First-principles data

r2SCAN on r2SCAN+rVV10 geometries gives a Si atom (bonded to 2 H and 2 Cl, and to N of the surface) of intact adsorbed SiH2Cl2 on clean TiN(100) (coverage 0.86 per nm²) (remark: at best metastable, as a reacted form is lower) a Q_Bader of Si (ground state) of 2.78 e, a Bader charge of Si with the core hole (hole charge included) of 1.80 e and a core-hole-induced increase in the adsorbate's Bader electron count (overestimates CT) of 1.04.
optB88-vdW//rev-vdW-DF2 gives Al(CH3)Cl2* on Cu(111) (remark: the same calculation in rev-vdW-DF2 missed its lab check on binding energies) a harmonic free energy of adsorption at 10 Pa and 200 °C of 0.03 eV, a harmonic free energy of adsorption at 10 Pa and 300 °C of 0.28 eV and a harmonic free energy of adsorption at 10 Pa and 400 °C of 0.53 eV.
r2SCAN on HSE06 geometries gives a Co atom occupying a Si lattice site (Co_Si) in 4H-silicon carbide in P63mc (4H polytype, charge 0, spin 1/2, on the hexagonal site of Si, about Cs symmetry, nucleus: Si with 4 C at 1.88 to 1.90 Å, 3.08 Å from the atom with the most spin, mean of 2 alike) (remark: may be spin-contaminated; the isotropic part lacks core polarization) a ²⁹Si isotropic hf coupling (Axx + Ayy + Azz)/3 of -8.97 MHz and a b(²⁹Si) (A∥ = a + 2b) of -0.51 MHz.
r2SCAN-D4//ωB97X-D3(BJ) predicts that the gas-phase abstraction Ru(PhEt)(chd) + CH3 → Ru(cyclo[C(CHCH3)CHCHCHCHCH])(chd) + CH4 (PhEt: ethylbenzene, chd: 1,3-cyclohexadiene) (remark: the same calculation in ωB97M-V missed its lab check on activation energies) has an activation enthalpy ΔH‡ at 298 K for the doublet pathway from isolated reactants of 23.4 kJ mol⁻¹.
ωB97M-V//ωB97X-D3(BJ) predicts that the gas-phase dissociation Ti(MeCp)Cl3⁻ → Ti(MeCp)Cl2 + Cl⁻ (remark: not checked against measurements) has a 0 K dissociation energy of 2.20 eV.
r2SCAN+rVV10 gives adsorbed Ir cluster of size n = 5 on Mo(110) (lowest form found, unreacted with the surface) (remark: this method missed its lab check) a binding energy per atom relative to isolated adatoms (positive = bound) of 0.24 eV, an E_detach (one atom to an isolated adatom) of 0.43 eV, a per-atom energy with the bulk metal as zero of -0.09 eV, an Eb = (E_slab + n E_atom − E_cluster/slab)/n of 7.66 eV and a ΔE of fission into supported clusters of size 3 and 2 of 0.77 eV.
r2SCAN+rVV10 gives a single W adatom on suspended single-layer 1H-MoS2 containing one S vacancy in its upper face, at 6% biaxial tension (where it lands from below) a Bader effective charge of W, positive for electron loss of 0.73 e, a Hirshfeld moment on W of 0.00 μB, a total magnetic moment of 0 μB, a nearest-neighbor W–S distance of 2.37 Å and a nearest-neighbor W–Mo distance of 2.46 Å.
transition-state theory on rev-vdW-DF2//r2SCAN+rVV10 gives the reaction GeH4(g) → GeH3* + H* (dissociative adsorption) at the two atoms of one dimer (bare Si and bare Si) on clean silicon (001) 2×1 surface under an equibiaxial in-plane strain of −3.0% (2.22 nm² cell) (remark: r2SCAN+rVV10 missed its lab check on barriers) a decadic logarithm of the rate per available site in 1/s, from the gas phase over the barrier, at 1 Torr and 400 °C of 2.3, a decadic logarithm of the rate per available site in 1/s, from the gas phase over the barrier, at 1 Torr and 600 °C of 2.5, a decadic logarithm of the rate per available site in 1/s, from the gas phase over the barrier, at 1 Torr and 800 °C of 2.7, a decadic logarithm of the rate per available site in 1/s, from the gas phase over the barrier, at 1 Torr and 1000 °C of 2.8, a log10 k (s⁻¹) for barrier crossing from the adsorbed state, 400 °C of 9.1 and a log10 k (s⁻¹) for barrier crossing from the adsorbed state, 600 °C of 9.8.